First-principles data

[r2SCAN meta-GGA] tetragonal Fe11 Ga5 Mn4 (#123): E_f = -0.1 eV per atom
[r2SCAN+U+rVV10] monoclinic Cl3 In1 Ti1 (#15): E_f = -1.5 eV per atom